Calculated properties

r²SCAN gives the (010) surface plane of intermetallic SrZn₂InGa (Imm2) (8.7 Å film) an average DOS within approximately ±0.2 eV of the Fermi level of 0.426 states/eV per atom. r²SCAN gives the (110) surface of BiO2 (C2/c) (5.9 Å film) a nearest-neighbor distance averaged over all atoms of 2.108 Å, a slab thickness between the outermost nuclei of 5.292 Å and a shortest nearest-neighbor distance of 2.063 Å.